* wurtzite GaN (space group P63mc), As on N's site next to Li on Ga's site, charge -2, atom: As with 1 Li at 2.26 Å and 3 Ga at 2.26 Å, part of the defect: r²SCAN ground-state partial charge on arsenic from Bader analysis -0.91 e
* zinc-blende GaAs (space group F-43m), As on Ga's site next to Si on Ga's site, charge +1: r²SCAN net Bader charge of one arsenic atom located 1.4 Å from the centre of the defect -0.77 e, net Bader charge of one arsenic atom located 2.1 Å from the centre of the defect 0.21 e, avg. Bader charge (2 As sites, 3.1 Å from defect center) -0.75 e, avg. Bader charge (2 As sites, 3.3 Å from defect center) -0.53 e, avg. Bader charge (2 Ga sites, 3.5 Å from defect center) 0.67 e, net Bader charge of one arsenic atom located 4.3 Å from the centre of the defect -0.76 e
* bare β-Ga2O3(010), As atom (in AsH2; bonded to 2 H, and to 2 Ga of the surface) of reacted AsH3 (split into AsH2 (on Ga) and H (on O)), coverage 0.73 per nm²: r2SCAN on r2SCAN+rVV10 geometries (remark: the surface is metastable, as it has a lower form; other products may be lower) initial-state Bader charge of As (no core hole) 0.20 e, net Bader charge of the core-ionized arsenic atom, core-hole charge included 0.08 e, increase in the adsorbate's Bader electron population with the core hole (an overestimate of the charge transfer) 0.53
* clean (110) surface of InAs, surface As atom (bonded to 3 In, and to Ti of the adsorbate; 0.4 Å below the adsorbate-free surface's top heavy atom) beside the adsorbed product of the step TiCl4 → TiCl3* + Cl*, surface concentration Γ = 0.64 nm⁻²: r2SCAN on r2SCAN+rVV10 geometries (remark: the product may have lower forms) initial-state Bader charge of As (no core hole) -0.89 e, net Bader charge of the core-ionized arsenic atom, core-hole charge included -0.87 e
* osmium (Os) (space group P63/mmc, #194), arsenic on an osmium site at an I2-type (0001) stacking fault: r²SCAN net atomic charge of As from Bader analysis, site nearest the fault plane -0.03 e, d_min(As–X) at the site nearest the fault plane, X = any neighboring atom 2.717 Å, Bader charge on As in the bulk-like region far from the fault 0.02 e, As nearest-neighbour distance far from the fault plane 2.69 Å, relaxation volume far from the fault 1.2 Å^3
* CuAu-I ordered InGaAs2, defect pair of tin incorporated on the indium sublattice and an arsenic-site vacancy (Sn_In–V_As), net charge 0 e, In/Ga ordering on alternate (001) planes, unlike the near-random real alloy: r²SCAN avg. Bader charge (2 As sites, 4.0 Å from defect center) -0.67 e, net Bader charge of one arsenic atom located 4.2 Å from the centre of the defect -0.69 e, net Bader charge of one gallium atom located 4.3 Å from the centre of the defect 0.66 e, net Bader charge of one arsenic atom located 4.4 Å from the centre of the defect -0.69 e, net Bader charge of one indium atom located 4.4 Å from the centre of the defect 0.70 e, net Bader charge of one gallium atom located 4.4 Å from the centre of the defect 0.67 e